Computed values

phonons alone in r2SCAN, at 300 K predicts that Be₂Cu₃Pd in P4/mmm, #123 has a mean free path of electrons at 300 K in r2SCAN of 14.4 nm.
PBEsol gives Al₃Au₂AgOs₂ in P4/mmm, #123 a phonon-limited resistivity at 300 K along the best direction of 9.74 μΩ cm, a ratio of the highest to the lowest resistivity by direction of 2.29, a phonon-limited resistivity at 77 K by Ziman's formula of 2.09 μΩ cm, a rise of the phonon-limited resistivity with temperature at 300 K of 0.36 % per K, a Drude lifetime of the electrons at 300 K of 12.8 fs and a plasma energy in PBEsol of 5.66 eV.
PBEsol gives PtAlGe in Pnma an energy of formation of -0.65 eV/atom.
Boltzmann equation in PET-MAD, on a structure that the potential relaxed and DFT didn't predicts that Y₂Ge₂O₇ in Fd-3m, #227 (temperature: 300) has a mean lattice thermal conductivity at 300 K by the Boltzmann equation in a learned potential of 7.48 W/(m K), a lattice thermal conductivity in its best direction at 300 K by the Boltzmann equation in a learned potential of 7.48 W/(m K), a lattice thermal conductivity in its worst direction at 300 K by the Boltzmann equation in a learned potential of 7.48 W/(m K), a ratio of the best direction's lattice thermal conductivity to the worst's at 300 K by the Boltzmann equation in a learned potential of 1.00, a mean lattice thermal conductivity with one isotope of each element at 300 K by the Boltzmann equation in a learned potential of 7.51 W/(m K) and a mean width of the phonons, as a share of their frequency, at 300 K by the Boltzmann equation in a learned potential of 1.9 %.
r2SCAN+rVV10 gives TlPd₂Ba₂ in Immm, #71 a volume of 27.9 Å³/atom.
r2SCAN gives Cu₂BaKP₂ in P-3m1, #164 a volume of 23.0 Å³/atom.
HSE06 predicts that Ba(SCN)2 in Pmn21 has a calculated band gap of 4.65 eV.
r2SCAN+rVV10 gives NH4Na2I3 in Imm2 a density of 3.24 g/cm³ and a cohesive energy of 2.93 eV/atom.
r2SCAN+rVV10 predicts that vacancy-ordered double perovskite Cs₂TeI₆ has a lowest frequency by r2SCAN with dispersion forces among the optical phonons at the zone's centre and the waves that double the cell of 16 cm⁻¹.
r2SCAN predicts that VO₂F in Pc, #7 has a volume of 12.8 Å³/atom.
r2SCAN gives Pd₇Ti in Fm-3m, #225 a volume of 14.9 Å³/atom.
r2SCAN gives HfScN₂ in I4₁/amd, #141 a volume of 11.4 Å³/atom.
r2SCAN+rVV10 predicts that BaNa₄Te₂ in P2₁/m, #11 has a volume of 37.0 Å³/atom.
r2SCAN+rVV10 predicts that Bi₃SbBrCl₃ in C2/m, #12 has an energy above competing phases of 29 meV/atom.
r2SCAN+U predicts that FeCo₂LiO₆ in P1, #1 has a largest atomic moment of 3.85 μB, a magnetisation of 0.00 T and a lead of parallel spins over the best other order of -22 meV per magnetic atom.
a learned potential, harmonic, on a structure that the potential relaxed and DFT didn't gives BiLaBaSeS₃ in Pnma, #62 a lowest optical phonon at Γ (negative if imaginary) by a learned potential of 25 cm⁻¹, a highest phonon at Γ without the LO shift by a learned potential of 295 cm⁻¹, a lowest phonon among the waves that double the cell (negative if imaginary) by a learned potential of 23 cm⁻¹, a most imaginary phonon (negative, or 0 if there is none) by a learned potential of 0 cm⁻¹, a top of the phonon spectrum by a learned potential of 297 cm⁻¹ and a mean phonon frequency by a learned potential of 148 cm⁻¹.